Calculated properties

L12 Pt3Ga was studied in RPBE, where its theoretical Eg equals 0.00 eV.